Calculated properties

compound	symmetry	system	functional	remark	result
the reaction Rh(acac)(CO)2* + O* → Rh(CO)2* + CH3C(O)2CHC(CH3)O* on Rh(211)	-	acac: acetylacetonate	optB88-vdW//rev-vdW-DF2	this method puts whole depositions too far uphill	reaction energy E_rxn, non-interacting separate adsorbates 0.67 eV
wurtzite BeO	P63mc	Si on Be's site, charge +2, no free-carrier scattering, 1e20 defects/cm³, averaged over directions	PBEsol (partly with r²SCAN force constants) + T-matrix and Boltzmann transport	the same calculation in r2SCAN missed its lab check on dopants that give free carriers; the defect's scattering is probably a little low; the force constants are rough	lattice thermal conductivity at room temperature with defect scattering from force-constant changes only 251 W/(m K)